DFT results

RbCa₂O₆At (#148); DFT (PBEsol); mean electron mass: 0.70 m_e
Ra2ZrTiO6 (Fm-3m); M11-L (remark: doubtful); mean electron mass: 0.75 m_e